Calculated properties

Crystal; Symmetry; Case; Method; Work function [eV]
Y₄GeSi₃(001) surface; No. 25; Y termination above Ge; r2SCAN; 2.39
Eu₃NbO₆(101̄) surface; No. 14; O termination above O and O; r2SCAN; 3.15
CrMnAl(101) surface; No. 107; Mn termination above Al; r2SCAN; 3.85
η-carbide-type Ti₃Cu₃O(110) surface; -; half a plane of Cu termination above 2 Ti; r2SCAN; 3.73
Y₃WB₇(010) surface; No. 63; 2 B termination above Y; r2SCAN; 3.24
GdCu₄In(110) surface; No. 216; GdCu₂In termination above 2 Cu; r2SCAN; 3.71
NdOs₄B₄(001) surface; No. 86; Os₂B₂ termination above Nd; r2SCAN; 4.28
MoN2; P63/mmc; (0001) surface, ending in N over Mo; r2SCAN; 6.75
Sc5AsS4; Immm; (011) surface, ending in S over Sc, S, Sc, S, Sc and S; r2SCAN; 3.59
TiAl₂(001) surface; No. 65; Ti₂Al termination above 3 Al; r2SCAN; 4.39
BaMg₄Ge₃(102) surface; No. 123; Mg termination above Ge; r2SCAN; 3.49
Y₃ZnN(210) surface; No. 221; Y₂N termination above YZn; r2SCAN; 2.62
Cr₂As(001) surface; No. 129; Cr termination above As; r2SCAN; 3.77
Ti5GaSb2; I4/mcm; (110) surface, ending in Ti2Sb2 over 2 Ti; r2SCAN; 3.93
CaRh₂In₂(201) surface; No. 127; Rh termination above In; r2SCAN; 3.41
ErNi₄B(0001) surface; No. 191; ErNi₂ termination above 3 Ni; r2SCAN; 4.34
Mg₂NiCu₃(101̄1) surface; No. 166; Mg termination above Cu; r2SCAN; 3.95
Ce₃Ga₄Cl(110) surface; No. 140; half a plane of Ce₂Cl₂ termination above Ce; r2SCAN; 2.73
Nb₇P₄(001) surface; No. 12; half a plane of Nb termination above Nb and Nb; r2SCAN; 3.34
CeAu₄Cd₂(110) surface; No. 139; half a plane of Au termination above 2 Cd; r2SCAN; 4.19
Ba₂La₃Si₇(0001) surface; No. 189; La₃Si₃ termination above Ba₂Si₄; r2SCAN; 3.00
Ba₄Mo₃O₁₀(103) surface; No. 139; O termination above MoO, O, BaO, MoO and O; r2SCAN; 3.11
millerite (NiS); -; (022̄1) slab, S termination above 2 Ni; r2SCAN; 5.27
K₅AuP₂(101̄1) surface; No. 194; K termination above K, K and KP; r²SCAN+rVV10; 1.84